Computed values

Formula & Symmetry & System & Functional & Remark & Huang-Rhys parameter for charge state +1, from the relaxed geometry of charge state 0 & Energy of the effective phonon mode at charge +1, 1D configuration coordinate for the +1/0 transition [meV] & Huang-Rhys parameter for charge state 0, from the relaxed geometry of charge state +1 & Energy of the effective phonon mode at charge 0, 1D configuration coordinate for the +1/0 transition [meV] & FWHM at 0 K of the luminescence from electron capture by a centre of charge +1 [eV] \\
\hline
α-quartz SiO2 & P3221 & C on Si's site next to Ge on Si's site, net spin 1 μB at charge +1 and 0 μB at charge 0 & DD-r2SCAN & one vibration describes it poorly; such values missed their lab check & 79 & 28 & 43 & 70 & 0.54 \\